Compound	Symmetry	Case	Theory	Remark	Result
second transition state in the aqueous cleavage of the Si-O bond of Si(CH2CH2CF3)(CH3)2-OSiH3 (a cluster model of a silylated oxide or low-k film) by water	-	3 further explicit waters, in pure water, associative path; at this point: Si-O breaks and H transfer	B3LYP-D4/C-PCM	-	internuclear distance of the scissile Si–O bond to the leaving group 2.134 Å; imaginary frequency (absolute value) 145 cm⁻¹
gaseous La(NH2)(NEtMe)2	-	name: amidobis(ethylmethylamido)lanthanum	binary-encounter-Bethe (BEB) theory on Hartree-Fock orbitals with an ωB97M-V threshold	not checked against measurements	total ionization cross section at an incident electron energy of 50 eV 27.6 Å²; total ionization cross section at an incident electron energy of 70 eV 29.3 Å²; total ionization cross section at an incident electron energy of 100 eV 28.5 Å²; total ionization cross section at an incident electron energy of 200 eV 22.6 Å²; total ionization cross section at an incident electron energy of 500 eV 13.2 Å²; total ionization cross section at an incident electron energy of 1000 eV 8.00 Å²
Si at the coincidence interface of Cu(111) with Ti(0001)	-	one solute atom per 0.66 nm², matched at 4:3 surface cells, rotated by 30°, Ti strained by -0.6% and -0.6%	DFT (r2SCAN)	this method missed its lab check; an idealized interface, with no sites tried inside the Ti; the conductor would break within itself first	Rice-Wang ΔW_sep per solute, solute retained on the cleaved Ti surface (< 0 embrittling) 0.45 eV; Δ(2γ_int), solute on the Ti fracture surface 0.11 J/m²
Mg-for-Ga substitution at a Ga dangling bond with three N back-bonds near the interface of SiO2 on polar GaN surfaces	-	0.6 Å into the GaN from interface 1, the Ga face, (0001), of GaN against SiO2	hybrid DFT (HSE06)	one site in one model	net spin moment of the cell at charge 0 0.00 μB; length of the shortest bond formed by the Mg atom, with N, charge state 0 1.990 Å; IAO charge of the Mg atom, charge state 0 1.64 e
Ru	P63/mmc	F-H pair (F off-centre on a vacant Ru site and interstitial H), 96-site supercell, 2.04 Å apart, sharing no host neighbours, F beside 4 Ru, H beside 3 Ru	PBEsol on rescaled r2SCAN geometries	not checked against measurements; may include binding to the vacancy beside F; the interaction reaches far, so further shells and periodic images may matter	E_b (positive if bound) 0.282 eV
an adlayer of CHC on Al-terminated D023-ZrAl3(110)	-	1.47 nm² cell	optB88-vdW//rev-vdW-DF2	not checked against measurements; the surface itself rearranges; lies above a mixture of thinner and denser layers in rev-vdW-DF2	E_f per adsorbate at 10.9 nm⁻² (average, referenced to CH4(g) and H2(g)) 3.29 eV
conversion of H2O2 and Ge(GeH3)3(OGeH3) to H2O and Ge(GeH3)2(OGeH3)2 in an aqueous medium	-	undissociated molecules at 1 mol/L in pure water, no explicit solvent	LC-ωPBE-D3(BJ)/SMD//B3LYP-D4	checked against only a few measurements	change in Gibbs energy on reaction at 25 °C -363.3 kJ/mol
reaction Mo((CH3)3CN)2Cl2* → Mo(CH3C(CH2)(CH3)N)((CH3)3CN)Cl2* + H* on Mo(110) precovered with 11.4 Si per nm²	-	1.75 nm² cell	harmonic transition-state theory on optB88-vdW//rev-vdW-DF2	the same calculation in rev-vdW-DF2 missed its lab check on clean surfaces' barriers; the surface itself rearranges; may be too fast, as any rise to the separated fragments isn't counted	common logarithm of the reaction probability per molecule striking the surface from the gas at 300 °C -2.1
amorphous multicomponent oxide with In, Ga and Zn cations in a mole ratio of 1:1:4	-	O atom (bonded to 1 In and 2 Zn at 1.84 to 2.13 Å), defect-free, quenched sample 5	r2SCAN with semicore states	such values missed their lab check; a learned potential made the glass	oxygen-17 quadrupolar coupling C_Q 5.37 MHz
lone Au adatom on 1.5% biaxially compressed Ta(110)	-	-	DFT (PBEsol)	the same calculation in r2SCAN+rVV10 missed its lab check on metal adatoms	ΔE_ads from the free atom (negative = exothermic) -4.588 eV
amorphous multicomponent oxide with In, Ga and Zn cations in a mole ratio of 10:1:1	-	In atom (bonded to 6 O; to 5 O without the defect; 3.32 Å from the defect) at an O vacancy holding one H (charge -1; as H on metal; the missing O was bonded to 2 In and 1 Ga; nearest metals In at 1.6 Å, In at 2.1 Å, Ga at 2.4 Å, Zn at 3.6 Å and In at 3.9 Å)	LAK on r2SCAN geometries	such values missed their lab check, which had only other elements; a learned potential made the glass; it may ionize in a larger cell; metals trap two of the electrons, and in HSE06 such forms are almost never as stable as charge +1	C_Q (e²qQ/h) of ¹¹⁵In -146 MHz
(101)-oriented α-cristobalite SiO2 with surface concentrations of 2.4 × 10¹⁴ OSi(CH3)3/cm² and 2.4 × 10¹⁴ OH/cm²	-	C atom (in C10H10Ni; bonded to H and 2 C, and to C of the surface) of reacted NiCp2 (turned into C11H13Ni (with CH3 from the slab, on Si)), coverage 0.61 per nm²	PBEsol ΔSCF on r2SCAN+rVV10 geometries	its lab check passed, but had no case like this; one of several forms of this termination; other products may be lower	C 1s binding energy (referenced to the vacuum level of the adsorbate-free surface, calibrated to one measured line) 289.58 eV
monoclinic ZrO2	-	zirconium-site calcium neighboring zirconium-site germanium, in its lowest form at each charge	DD-r2SCAN	not checked against measurements	relaxation volume (charge state -2, electron reservoir at the VBM) 6.5 Å3; relaxation volume in charge state -2 with the Fermi level at the conduction band minimum 5.9 Å3; change in formation energy per unit tensile biaxial strain in the (001) plane for charge state -2 with the Fermi level at the valence band maximum -14 meV/%; ∂E_form/∂ε for [100] uniaxial loading with free lateral relaxation, tensile strain positive, charge -2, Fermi energy at the VBM -119 meV/%
TiO2:B,Ta (rutile, 1 B_Ti + 1 Ta_Ti in 16 f.u.)	-	lowest arrangement found, stress-free, space group P1, the ideal rutile cell's axes a ≤ b, single domain at 0 K and fixed strain	DFT-LDA	the same calculation in r2SCAN+rVV10 missed its lab check; the rutile cell can't hold a distortion that may lower it; the cell is polar, so this may be a frozen ferroelectric's response; undoped rutile TiO2 comes out much too soft	minimum eigenvalue of the total (electronic + ionic) dielectric tensor 111; middle principal value of the diagonalised static permittivity tensor 117; largest eigenvalue of the static dielectric tensor 158
amorphous In-Ga oxide (In:Ga = 1:5)	-	O atom (bonded to 1 In and 2 Ga; 3.24 Å from the defect) at an O vacancy holding two H (charge 0; as two H on metals; the missing O was bonded to 3 Ga; nearest metals Ga at 1.9 Å, Ga at 1.9 Å, Ga at 2.1 Å, Ga at 3.1 Å and Ga at 3.6 Å)	DFT (r2SCAN)	such values missed their lab check; a learned potential made the glass	oxygen-17 quadrupolar coupling C_Q 5.46 MHz; asymmetry parameter of the nuclear quadrupole interaction 0.35
amorphous In-Ga-Zn oxide (In:Ga:Zn = 3:1:1)	-	In atom (with a share of the trapped electrons; neighbours O at 2.18, 2.19, 2.29 and 2.58 Å; nearest metal Zn at 2.72 Å; 2.22 Å from the defect) at an O vacancy holding one H (charge -1; as H on metal; the missing O was bonded to 2 In and 2 Zn; nearest metals Zn at 1.9 Å, In at 2.2 Å, In at 2.3 Å, Zn at 2.3 Å and Zn at 3.0 Å)	DFT (r2SCAN)	not checked against measurements; a learned potential made the glass; it may ionize in a larger cell; metals trap two of the electrons, and in HSE06 such forms are almost never as stable as charge +1; without the cell's charged background, about 0.2 eV higher per unit of positive charge; with the core hole its sign may differ	In 1s binding energy shift without final-state effects, relative to the In average in the defect-free film 0.09 eV; initial-state indium 1s core-electron binding energy minus that of the same atom without the defect 0.12 eV
Fe on Si's site near the interface of pseudomorphic Si0.75Ge0.25 on Si(001)	-	2.1 Å into the Si0.75Ge0.25 from interface 1, at a site bonded to 4 Si, Fermi level at the VBM of Si0.75Ge0.25, against bcc Fe and Si	HISS	one site in one model; a hybrid's energy for a metal is a doubtful reference; not checked against measurements	defect formation energy in charge state +1 2.63 eV; defect formation energy in charge state 0 2.59 eV; defect formation energy in charge state -1 2.88 eV; defect formation energy in charge state -2 3.84 eV
the reaction SiH3CH3* → SiH2CH3* + H* on Si-terminated C54-TiSi2(111) precovered with 10.3 CH3 per nm²	-	1.36 nm² cell	r2SCAN+rVV10//rev-vdW-DF2	the same calculation in rev-vdW-DF2 missed its lab check on clean surfaces' barriers; the layer has a lower arrangement that the search missed; the barrier may be too high, as the path starts above the reactants' lowest state; the surface itself rearranges; counts from the reactant's rearranged layer; may include a further rebuilding of the surface	saddle-point energy with respect to the gaseous reactant 2.06 eV
La atom dissolved interstitially in amorphous La2Si2O7	-	charge +1, Fermi level at mid-gap, mean over cells' lowest sites	r2SCAN+rVV10 on r2SCAN geometries	not checked against measurements; a learned potential made the glass	E_sol vs. bulk La -2.51 eV; dissolution energy with respect to a free La atom -6.73 eV
GeO2 (amorphous)	-	reaction Ge-O + CH3OH → Ge-OCH3 + H-O of one molecule with one Ge-O bond, at one 1.75 Å bond picked for a low transition state, with the attacked Ge bonded to 4 O, and the leaving O to 2 Ge at an angle of 113° to the bond, with the molecule beside it, before it reacts	r2SCAN+rVV10	a learned potential made the glass	atoms-in-molecules (AIM) charge on the Ge undergoing attack 2.53 e; net Bader charge on the departing O -1.23 e; Bader charge of the molecule-derived O -1.19 e; atoms-in-molecules (AIM) net charge of the transferred hydrogen 0.66 e
amorphous Si3N4 with 4.3 NH2 and 4.3 NH per nm²	-	band of the scissor of NH2 bonded to Si (3 modes per cell) at the reacting site before the step N-H* + Hf(NMe2)4 → N-Hf(NMe2)3* + HNMe2, 1.2 nm² cell	r2SCAN+rVV10	such values missed their lab check in r2SCAN+rVV10; one small patch, and a learned potential made the glass	ω_harm (lowest mode of the band) 1530 cm⁻¹; max. harmonic freq. in the band 1568 cm⁻¹; ν̃_harm (E ⊥ surface) 1552 cm⁻¹; harmonic IR band position for light polarized parallel to the surface 1535 cm⁻¹
chlorine-doped cubic ZnS (space group F-43m), 3.12% S-site substitution, 8.0×10²⁰ cm⁻³	-	periodic array of neutral dopants, at the undoped r2SCAN lattice, no spin-orbit coupling	HSE06 on r2SCAN geometries	not checked against measurements	ε_F − ε_c for rigid undoped-host bands at matched electron concentration 1.032 eV; g(E_F) of the undoped host in the rigid-band model at equal electron concentration 2.6e+21 per eV per cm³
In(CH3)3 + (CH3)3CNH2 → In((CH3)3CNH)(CH3)2 + CH4 (protonolysis, gas phase)	-	-	PBE0-D3(BJ)//ωB97X-D3(BJ)	the same calculation in ωB97M-V missed its lab check on activation energies	ΔH‡(298 K) relative to separated reactants on the singlet surface 54.3 kJ/mol
TiSi2O6 (amorphous)	-	reaction Si-O + H2O → Si-OH + H-O of one molecule with one Si-O bond, at one 1.61 Å bond picked as typical, with the attacked Si bonded to 4 O, and the leaving O to 2 Si at an angle of 134° to the bond	PBE0-D3(BJ) on r2SCAN+rVV10 geometries	a learned potential made the glass	calculated gamma-point energy gap of the simulation cell before exposure to the molecule 5.76 eV; calculated zone-center band gap of the supercell with the intact molecule next to the reaction site 5.85 eV